B2 CoAl (space group Pm-3m), +2% biaxial strain in the (111) plane; r²SCAN (remark: without LO-TO splitting); highest Γ-point phonon frequency 356 cm-1